{"compound": "clean (0001) surface of rhenium", "system": "C atom (in C3H9Si; bonded to 3 H and Si, and to Re of the surface) of the adsorbed product of the step SiMe3(NMe2) → SiMe3* + NMe2*, coverage 0.95 per nm²", "method": "r2SCAN on r2SCAN+rVV10 geometries", "remark": "the product may have lower forms", "ground-state Bader charge of C [e]": -0.77, "net Bader charge of the core-ionized carbon atom, core-hole charge included [e]": -1.38, "extra electrons in the adsorbate's Bader volumes with the core hole relative to the ground state (overestimate of charge transfer)": 0.59}
{"compound": "gas-phase dissociative ionization e⁻ + Zr(vinyl)(NMe2)3 → Zr(vinyl)(NMe2)2⁺ + NMe2 + 2 e⁻", "method": "r2SCAN-D4//ωB97X-D3(BJ)", "remark": "not checked against measurements", "minimum energy thermochemically required for the reaction at 0 K [eV]": 8.86}
{"compound": "amorphous mixed oxide of indium, gallium and zinc in the atomic proportions 5:1:6", "system": "Ga atom (with a share of the trapped electrons; neighbours O at 1.91, 1.92 and 2.02 Å; nearest metal Zn at 2.54 Å; 1.55 Å from the defect) at an O vacancy with one H 2.7 Å away (charge -1; as H on metal; the missing O was bonded to 1 In, 1 Ga and 1 Zn; the metals nearest to the vacant site are Ga at 1.6 Å, Zn at 1.7 Å, In at 2.3 Å, Zn at 3.2 Å and Zn at 3.7 Å)", "method": "DFT-r2SCAN", "remark": "a learned potential made the glass; it may ionize in a larger cell; metals trap two of the electrons, and in HSE06 such forms are almost never as stable as charge +1", "sphere-projected s population difference for the same atom (defective minus defect-free)": 0.13}
{"compound": "Pca2₁ ZrO2 with 6.25% Ta on cation sites and 3.12% N on anion sites", "system": "stress-free, one quasi-random Zr30Ta2O62N2 cell, uniform polarization reversal with the polar and spacer layers swapping roles", "method": "DFT-r2SCAN", "remark": "not checked against measurements", "ΔE between final and initial polarization states, E_final − E_initial, with dopants kept on their original sites [meV per formula unit]": 10.7, "Ps along c (ΔP/2) [μC/cm²]": 51.8}
{"compound": "GaSb", "system": "Ga_Sb–Te_Sb complex, charge -1, atom: Sb with 4 Ga at 2.64 to 2.69 Å, 4.3 Å from the defect", "method": "DFT-r2SCAN", "ground-state Bader charge of Sb [e]": -0.32, "defect-induced change in the Bader charge on antimony [e]": -0.01}
{"compound": "reaction MoO2(acac)2* → MoO2(acac)* + acac* on Mo(110) precovered with 9.1 O per nm²", "system": "1.75 nm² cell, acac: acetylacetonate", "method": "RPBE//rev-vdW-DF2", "remark": "the barrier may be too high, as the path starts above the reactants' lowest state; DFT didn't follow the whole path", "Ea from the adsorbed reactant [eV]": 0.76, "transition-state energy referenced to the vapour-phase reactant [eV]": -0.56, "ETS(covered) − ETS(clean), both relative to the gas phase [eV]": 1.96}
{"compound": "HfS2 (P-3m1) with Ta on 11.1% of the Hf sites (1.7×10²¹ cm⁻³)", "system": "bulk layered crystal, periodic array of neutral dopants, at the undoped r2SCAN+rVV10 lattice, no spin-orbit coupling", "method": "TASK on r2SCAN+rVV10 geometries", "remark": "not checked against measurements; its carriers are neither clearly free nor bound; the conduction band edge is ill-defined", "shift of the lowest majority-spin component of the split CBM relative to the undoped CBM [eV]": -0.507, "percentage spectral weight in the lowest-lying majority-spin level of the split conduction band bottom [%]": 66, "ΔE on doping (2nd-lowest sublevel of the split CB edge, majority spin) [eV]": 0.365, "w2 of the split conduction band minimum (majority spin) [%]": 32}
{"compound": "gas-phase proton-transfer reaction Ta(CH3)3ClI + HI → Ta(CH3)3I2 + HCl", "method": "CCSD(T)//ωB97X-D3(BJ)", "remark": "the same calculation in ωB97M-V missed its lab check on transition metals' reaction enthalpies", "molar reaction enthalpy ΔrH at T = 298 K [kJ mol⁻¹]": 15.2}
{"compound": "4H-SiC (P63mc) with Ti on 2.78% of the C sites (1.3×10²¹ cm⁻³)", "system": "periodic array of neutral dopants, site beside 4 Si (quasi-cubic), at the undoped r2SCAN lattice, site symmetry m, no spin-orbit coupling", "method": "HSE06 on r2SCAN geometries", "remark": "not checked against measurements", "calculated mean energy of the third-lowest impurity band in the gap (above the valence band edge) [eV]": 1.97, "calculated bottom of the third-lowest impurity band in the gap (above the valence band edge) [eV]": 1.78, "calculated top of the third-lowest impurity band in the gap (above the valence band edge) [eV]": 2.05, "filling of the third-lowest impurity band in the gap [%]": 100, "share on Ti of the third-lowest impurity band in the gap [%]": 48, "share on Ti's neighbors of the third-lowest impurity band in the gap [%]": 23}
{"compound": "In vacancy near the HfO2/InAs(001) interface with In termination", "system": "6.7 Å into the InAs from interface 2, the lower cation-terminated (001) face of InAs against HfO2, at a site bonded to 4 As", "method": "DFT-HSE06", "remark": "one site in one model; one charge is only metastable; the defect moves or rebonds away from this site; this method missed its lab check; includes rebonding", "ET,vert(+2→+1) − EV(InAs) [eV]": 0.83, "ionic relaxation energy in charge state +1 after a vertical transition from charge state +2 [eV]": 1.14, "total mass-weighted displacement, +2/+1 [amu^½ Å]": 34.0}
{"compound": "β-Si3N4", "system": "Pd_Si, charge +1, spin 1/2, about Cs symmetry, nucleus: N with 3 Si at 1.73 to 1.74 Å, 4.51 Å from the atom with the most spin, mean of 2 alike", "method": "r2SCAN on HSE06 geometries", "remark": "in a test radical the isotropic part was over 25% off the all-electron value", "isotropic hyperfine parameter A_iso of ¹⁴N [MHz]": 4.71, "¹⁴N dipolar HFCC A_dip (A∥ = A_iso + 2A_dip) [MHz]": 2.07}
{"compound": "a Si dangling bond (backed by three Si) near the interface of SiO2 on Si(001)", "system": "0.7 Å into the Si from interface 2, total charge 0, reaction: Si-H + H2O → Si-OH + H2", "method": "r2SCAN+rVV10 + transition-state theory with a kT/h prefactor", "remark": "one path at one site in one model; not checked against measurements", "log10(k_forward [s⁻¹]), ZPE included, at 125 °C": -6.0, "log10(k_forward [s⁻¹]), ZPE included, at 400 °C": 1.9, "base-10 logarithm of the reverse rate constant (s⁻¹) including zero-point energy at 125 °C": -10.3, "base-10 logarithm of the reverse rate constant (s⁻¹) including zero-point energy at 400 °C": -0.6}
{"compound": "baddeleyite-type HfO2", "system": "Ca_Hf, charge -1, spin 1/2, about C1 symmetry, nucleus: Hf with 7 O at 2.05 to 2.24 Å, 3.84 Å from the atom with the most spin", "method": "DD-PBE0 on HSE06 geometries", "remark": "this charge is never the stable one", "integrated spin magnetization in the atom's Voronoi volume [electrons]": -0.001}
{"compound": "amorphous-phase Ru30Ta45N25", "system": "melt-quenched", "method": "DFT-PBEsol", "remark": "a learned potential made the glass", "typical N–N nearest-neighbor distance [Å]": 2.71, "typical nearest-neighbour distance from N to Ru [Å]": 2.65, "typical nearest-neighbour distance from N to Ta [Å]": 2.06, "typical Ru–Ru nearest-neighbor distance [Å]": 2.63, "typical nearest-neighbour distance from Ru to Ta [Å]": 2.54, "typical Ta–Ta nearest-neighbor distance [Å]": 2.90}
{"compound": "Si", "system": "Bi_Si–C_i complex, net spin 1 μB at charge 0 and 0 μB at charge -1", "method": "HISS", "remark": "such values missed their lab check", "energy released on relaxing charge state 0 from the equilibrium geometry of charge state -1 to its own [eV]": 0.12, "Huang–Rhys factor S for relaxation in charge state 0 from the geometry of charge state -1": 4.0, "effective vibrational energy ħΩ of the charge 0 state along the 0/-1 configuration coordinate [meV]": 31, "energy released on relaxing charge state -1 from the equilibrium geometry of charge state 0 to its own [eV]": 0.12, "Huang–Rhys factor S for relaxation in charge state -1 from the geometry of charge state 0": 3.9, "effective vibrational energy ħΩ of the charge -1 state along the 0/-1 configuration coordinate [meV]": 31}
{"compound": "the reaction H2* → 2 H* on Al-terminated γ-TiAl(110) precovered with 10.2 CH3 per nm²", "system": "1.37 nm² cell", "method": "RPBE//rev-vdW-DF2", "remark": "the surface itself rearranges; the layer rearranges into a lower form than its reference; the layer has a lower arrangement that the search missed; counts from the reactant's rearranged layer; may include a further rebuilding of the surface", "Ea from the adsorbed reactant [eV]": 1.48, "activation barrier for the back reaction starting from separately adsorbed products [eV]": 2.64}